According to DFT-PBEsol, Cu₂LaSi₂ (Fmmm, orthorhombic) has a volume per atom of 16.6 Å^3/atom.
According to r2SCAN+SOC, Ru2NiAgAl6 (C2) has a density of states N(E) averaged over approximately EF ± 0.4 eV of 0.183 states/eV per atom.
According to DFT (LDA), the (100) surface of Ba2Sr2P2O (I4/mmm) (4.8 Å film) has an E_surf of 0.64 J/m2.
At the DFT-PBEsol level, Cs2PbBr4 (C2/m) shows a B0 of 16 GPa.
According to vdW-DF-C09, InTlCl₆ (C2, monoclinic) has a formation energy per atom of -1.16 eV per atom.
According to DFT (r2SCAN), the (100) surface of In2Te (C2/m) (12.9 Å film) (remark: doubtful: it includes the strain energy of another functional's geometry) has an E_surf of 0.31 J/m2.
According to DFT (r2SCAN), a neutral Ti-on-W antisite defect in WTiB₂ (Amm2, orthorhombic) (28-atom host supercell) has a density of states N(E) averaged over approximately EF ± 0.4 eV of 0.218 states/eV per atom.
At the r2SCAN+SOC level, a neutral Y-on-Sc antisite in YSc2InN (P4/mmm) (30-atom cell) shows a density of states N(E) averaged over approximately EF ± 0.4 eV of 0.462 states/eV per atom.
At the hybrid DFT (HSE06) level, substitutional Al on the Si site (9-fold site) in Pd₆LaSi₄ (P-6m2, hexagonal) (site fraction 1/12) shows a density of states N(E) averaged over approximately EF ± 0.4 eV of 0.334 states/eV per atom.
At the MACE-MPA-0 (machine-learned potential) level, substitutional Fe on the Ge site in beta-Ge₃N₄ (site fraction 1/18) shows a substitution energy E_sub of 1.81 eV.
According to DFT-PBEsol, the (11-20) facet of Cu₂UP₂ (P-3m1, trigonal) (5.8-Å-thick slab) (remark: doubtful) has an E_surf of 1.46 J/m2.
At the DFT-PBEsol level, the (110) facet of LaOH (F-43m, cubic) (9.9-Å-thick slab) shows an E_surf of 0.80 J/m2.
At the hybrid DFT (HSE06) level, substitutional Ge on the Ga site in Al₂GaInO₆ (R3m, rhombohedral) (site fraction 1/4) (remark: doubtful: it includes the strain energy of another functional's geometry) shows a substitution energy E_sub of 2.81 eV.
At the DFT (r2SCAN) level, W3AlO8 (P-1) shows a density of states N(E) averaged over approximately EF ± 0.4 eV of 0.317 states/eV per atom.
According to DFT-PBEsol, CuAgCs₂Br₅Cl (I4mm, tetragonal) has a volume per atom of 29.6 Å^3/atom.
According to PET-MAD-S 1.6 (machine-learned potential), Zn substituting for Ga in Sc4Rh2Ga (R-3m) (1 in 4) has a substitution energy E_sub of 0.65 eV.